PrIrGe (Pnma, No. 62) was studied in DFT-r2SCAN, where its bulk resistivity times mean free path along the axis where the product is largest equals 37.6 ×10⁻¹⁶ Ω m². Within DFT-r2SCAN, YPd2Pt3 (P6/mmm, No. 191) is found to have a bulk resistivity times mean free path along the axis where the product is largest of 13.2 ×10⁻¹⁶ Ω m². AuBi2Sb2 (C2/m) was studied in r²SCAN+rVV10, where its bulk resistivity times mean free path along the axis where the product is largest equals 11.4 ×10⁻¹⁶ Ω m². Mn5Fe (C2/m) was studied in DFT-r2SCAN, where its bulk resistivity times mean free path along the axis where the product is largest equals 20.6 ×10⁻¹⁶ Ω m². Within DFT-r2SCAN, Ti2VPtC (P4/mmm, No. 123) is found to have a bulk resistivity times mean free path along the axis where the product is largest of 23.2 ×10⁻¹⁶ Ω m². Within DFT-r2SCAN, CaLaZn3 (Cmcm, No. 63) is found to have a bulk resistivity times mean free path along the axis where the product is largest of 34.7 ×10⁻¹⁶ Ω m². Cr4ZnC2As (P-6m2) was studied in DFT-r2SCAN, where its bulk resistivity times mean free path along the axis where the product is largest equals 505 ×10⁻¹⁶ Ω m². MgAu8Zn2 (C2/m) was studied in DFT-r2SCAN, where its bulk resistivity times mean free path along the axis where the product is largest equals 14.6 ×10⁻¹⁶ Ω m².